orthorhombic GeF2 (P212121) / evGW0 from r2SCAN / lowest direct quasiparticle bandgap at the evGW₀ level 7.51 eV
Sr4Zr4O11 (Pm), (10-1) surface / r²SCAN (remark: may be polar) / specific surface energy 1.21 J m-2